First-principles data

Calculations on neutral Ni_Ga (site 1 of 4) in Ga10NiCe2 (I4/mmm, #139) (26 atoms per supercell) with DFT-PBEsol yield a near-Fermi-level density of states (DOS, window half-width ≈ 0.4 eV) of 1.566 states/eV per atom and a highest spin magnetic moment among all atomic sites of 0.597 μ_B.

With DFT-PBEsol, we obtain for Ir2AuZn3 (C2/m) a near-Fermi-level density of states (DOS, window half-width ≈ 0.4 eV) of 0.237 states/eV per atom.

With DFT-HSE06, we obtain for Ga2NbV2 (P4/mbm, #127) a near-Fermi-level density of states (DOS, window half-width ≈ 0.4 eV) of 0.395 states/eV per atom.

Calculations on neutral V_Te (next to 2 Hf and 1 Ta) in TaHf2Se3Te3 (Cm, #8) (27 atoms per supercell) with rVV10 yield a near-Fermi-level density of states (DOS, window half-width ≈ 0.4 eV) of 0.504 states/eV per atom.

With DFT-PBEsol, we obtain for GaCuNiSr (R3m, #160) a near-Fermi-level density of states (DOS, window half-width ≈ 0.4 eV) of 0.535 states/eV per atom.

Calculations on Ti4HfSe8Te2 (P-3m1, #164) with rVV10 yield a near-Fermi-level density of states (DOS, window half-width ≈ 0.4 eV) of 0.472 states/eV per atom.

Calculations on Mo_Si in Co3Si (P63/mmc, #194) (substituted fraction x = 1/6) with r2SCAN+rVV10 (remark: doubtful: a missing or small moment may come from starting with too little spin, or none) yield a near-Fermi-level density of states (DOS, window half-width ≈ 0.4 eV) of 1.053 states/eV per atom.

Calculations on neutral Au_Pd in AgAu3Pd3 (P63/m, #176) (28 atoms per supercell) with r2SCAN+SOC (remark: doubtful: the average over energy may be far from the value at the Fermi level itself, and can even change the other way) yield a near-Fermi-level density of states (DOS, window half-width ≈ 0.4 eV) of 0.497 states/eV per atom.

Calculations on a neutral Si-on-W antisite in NbWSiC3 (P3m1) (24-atom cell) with DFT-HSE06 yield a near-Fermi-level density of states (DOS, window half-width ≈ 0.4 eV) of 0.228 states/eV per atom.

Calculations on ordered Mg0.75Zn0.25La (P4/mmm, #123) with SG4 yield a near-Fermi-level density of states (DOS, window half-width ≈ 0.4 eV) of 1.030 states/eV per atom.

With rev-vdW-DF2, we obtain for Ta_Y in AlB2-type yttrium diboride (substituted fraction x = 1/8) a near-Fermi-level density of states (DOS, window half-width ≈ 0.4 eV) of 0.277 states/eV per atom.

With r2SCAN+SOC, we obtain for Zn3Ru6VNb2 (Immm, #71) a near-Fermi-level density of states (DOS, window half-width ≈ 0.4 eV) of 0.782 states/eV per atom and an excess enthalpy over a mechanical mixture of Fm-3m NbRu2Zn and Fm-3m VRu2Zn of 3.516 meV atom⁻¹.

Calculations on F_O (site 7 of 8) in Ti4La3CaO12 (Pm, #6) (substituted fraction x = 1/24) with DFT-HSE06 (remark: doubtful: the cells may differ in a second way, such as a distortion that only some of them made, so their differences needn't come from the stated change) yield a near-Fermi-level density of states (DOS, window half-width ≈ 0.4 eV) of 0.224 states/eV per atom.

Calculations on CeCd3 (I4/mmm) with DFT-HSE06 yield a near-Fermi-level density of states (DOS, window half-width ≈ 0.4 eV) of 0.285 states/eV per atom, a spin polarisation near the Fermi level of 3.13 % and a highest spin magnetic moment among all atomic sites of 0.991 μ_B.

Calculations on La2Ir3Ga (R-3m) with HSEsol yield a near-Fermi-level density of states (DOS, window half-width ≈ 0.4 eV) of 0.390 states/eV per atom.

Calculations on InZn3Sr2Ge4 (P-4m2, #115) with DFT-HSE06 yield a near-Fermi-level density of states (DOS, window half-width ≈ 0.4 eV) of 0.160 states/eV per atom.

Calculations on a neutral B interstitial in Nb2Cr (I4/mmm) (27-atom cell) with MVS yield a near-Fermi-level density of states (DOS, window half-width ≈ 0.4 eV) of 0.954 states/eV per atom.

With optB88-vdW, we obtain for neutral H_i in MoWTi2S8 (Imm2, #44) (24 atoms per supercell) (remark: doubtful: the average over energy may be far from the value at the Fermi level itself, and can even change the other way) a near-Fermi-level density of states (DOS, window half-width ≈ 0.4 eV) of 0.275 states/eV per atom.

With GAM, we obtain for Ta_Nb (site 1 of 3) in ordered NbS0.5Se1.5 (P-6m2, #187) (substituted fraction x = 1/12) a near-Fermi-level density of states (DOS, window half-width ≈ 0.4 eV) of 0.734 states/eV per atom.

Calculations on Cu2PdSc4Mg (R-3m, #166) with DFT-PBEsol yield a near-Fermi-level density of states (DOS, window half-width ≈ 0.4 eV) of 0.848 states/eV per atom.

With DFT-PBEsol, we obtain for AgWSr2O6 (C2/m, #12) a near-Fermi-level density of states (DOS, window half-width ≈ 0.4 eV) of 0.224 states/eV per atom.

With DFT-HSE06, we obtain for neutral Ba_i in SnAl5CaBa4 (P-6m2, #187) (33 atoms per supercell) a near-Fermi-level density of states (DOS, window half-width ≈ 0.4 eV) of 0.255 states/eV per atom.

Calculations on vanadium substituting for Si in CaF2-type nickel disilicide (3.85% V doping) with DFT (LDA) yield a near-Fermi-level density of states (DOS, window half-width ≈ 0.4 eV) of 0.352 states/eV per atom, a spin polarisation near the Fermi level of 7.30 %, a total spin moment per cell of 1.258 μ_B and a highest spin magnetic moment among all atomic sites of 0.904 μ_B.

With DFT-r2SCAN, we obtain for Ga_Si in AgPt5Si (P4/mmm, #123) (substituted fraction x = 1/4) a near-Fermi-level density of states (DOS, window half-width ≈ 0.4 eV) of 0.700 states/eV per atom.